Calculated properties

r2SCAN gives CrFeIr2 [P4/mmm] a reflectance dip wavelength of 440 nm and a dip reflectance of 62 %. r2SCAN predicts that S2Sc4Si [Cmcm] has a reflectance dip wavelength of 580 nm and a dip reflectance of 39 %. r2SCAN gives Ca2PdSr [Pnma] a reflectance dip wavelength of 410 nm and a dip reflectance of 34 %. r2SCAN gives AlLaPd [P-62m] a reflectance dip wavelength of 620 nm and a dip reflectance of 53 %. r2SCAN+rVV10 predicts that La4NiTe3 [Cmmm] has a reflectance dip wavelength of 450 nm and a dip reflectance of 26 %. r2SCAN gives ordered ZnGa0.5Al2.5 [Cmcm] a reflectance dip wavelength of 620 nm and a dip reflectance of 75 %. r2SCAN gives Ge4Na3Pt4 [I-43m] a reflectance dip wavelength of 620 nm and a dip reflectance of 42 %. r2SCAN gives HfRu2Sc [P4/mmm] a reflectance dip wavelength of 450 nm and a dip reflectance of 42 %. r2SCAN predicts that AlCNbTi [P-3m1] has a reflectance dip wavelength of 530 nm and a dip reflectance of 42 %. r2SCAN gives Al3Ga4Sr [P4/mmm] a reflectance dip wavelength of 440 nm and a dip reflectance of 64 %. r2SCAN gives Al6AuGaLa2 [P4mm] a reflectance dip wavelength of 460 nm and a dip reflectance of 56 %. r2SCAN gives CuGaLaMg [F-43m] a reflectance dip wavelength of 460 nm and a dip reflectance of 50 %.